ωB97M-V//r2SCAN+rVV10 gives H2 adsorbed on methylated amorphous SiO2 (a model of SiOCH), with 2.8 Si-CH3 and 1.4 OH per nm², carrying the product of Mo(CO)6 → Mo(CO)5* + CO (surface cell area 1.45 nm²) (remark: not checked against measurements; one patch of a glass that a learned potential made; the slab may have a lower form) an energy of molecular adsorption, with negative values meaning bound of -0.11 eV.
r2SCAN+rVV10 gives HfCl4 adsorbed on a full inhibitor layer of aniline (bound by aniline → aniline*; 3.3 per nm²) on a-HfO2 (F coverage: 6.7 nm⁻²) (surface cell area 1.19 nm²) (remark: not checked against measurements; one patch of a glass that a learned potential made; the slab has a lower form) an energy of molecular adsorption, with negative values meaning bound of -0.55 eV.
RPBE//r2SCAN+rVV10 gives MoCl5 adsorbed on (0001) face of ruthenium with atomic oxygen adsorbed in one of every four hcp hollows (2×2 periodicity) (surface cell area 1.01 nm²) (remark: not checked against measurements) an energy of molecular adsorption, with negative values meaning bound of -1.41 eV.
rev-vdW-DF2//r2SCAN+rVV10 gives dimethylbis(methylcyclopentadienyl)hafnium adsorbed on a full inhibitor layer of aniline (bound by aniline → C6H6N* + ½ H2; 2.7 per nm²), less one molecule per cell, on clean (110) surface of tungsten (surface cell area 1.48 nm²) (remark: not checked against measurements) an energy of molecular adsorption, with negative values meaning bound of -1.01 eV.
r2SCAN+rVV10 predicts that bis(1-dimethylamino-2-propoxo)copper adsorbed on a full inhibitor layer of aniline (bound by aniline → C6H6N* + ½ H2; 4.5 per nm²) on bare TiN(100) (1.78 nm² cell) (remark: not checked against measurements; its electronic state is in doubt) has an energy of molecular adsorption, with negative values meaning bound of -0.76 eV.
optB88-vdW//r2SCAN+rVV10 predicts that Si(NCO)4 adsorbed on a-Si3N4 with an areal density of 4.3 per nm² for NH2 and 4.3 per nm² for NH (surface cell area 1.16 nm²) (remark: not checked against measurements; one patch of a glass that a learned potential made; the slab has a lower form) has an energy of molecular adsorption, with negative values meaning bound of -1.07 eV.
rev-vdW-DF2//r2SCAN+rVV10 gives pentakis(dimethylamido)tantalum adsorbed on a full inhibitor layer of aniline (bound by aniline → C6H6N* + ½ H2; 5.4 per nm²) on bare Cu(111) (1.48 nm² cell) (remark: not checked against measurements) an energy of molecular adsorption, with negative values meaning bound of -0.56 eV.
r2SCAN+rVV10 gives pentakis(dimethylamido)tantalum adsorbed on a full inhibitor layer of acetic acid (bound by AcOH → C2H3O2* + ½ H2; 5.2 per nm²), less one molecule per cell, on uncovered cubic TaN(100) in a distorted form (surface cell area 1.54 nm²) (remark: not checked against measurements; the ideal slab's distortion is peculiar to this cell) an energy of molecular adsorption, with negative values meaning bound of -1.21 eV.
optB88-vdW//r2SCAN+rVV10 gives Mo(CO)6 adsorbed on a full inhibitor layer of (dimethylamino)dimethyl(octyl)silane (bound by SiMe2(nOct)(NMe2) → SiC12H28N* + ½ H2; 2.6 per nm²) on clean (110) surface of molybdenum (surface cell area 1.54 nm²) (remark: not checked against measurements) an energy of molecular adsorption, with negative values meaning bound of -0.77 eV.
rev-vdW-DF2//r2SCAN+rVV10 gives H2O adsorbed on a full inhibitor layer of 3-hexyne (bound by hexyne + H* → C6H11*; 2.7 per nm²) on amorphous WO3 with 4.1 OH per nm² (a model of tungsten's native oxide) (1.46 nm² cell) (remark: r2SCAN+rVV10 missed its lab check on layers' densities and losses; one patch of a glass that a learned potential made) an energy of molecular adsorption, with negative values meaning bound of -0.39 eV.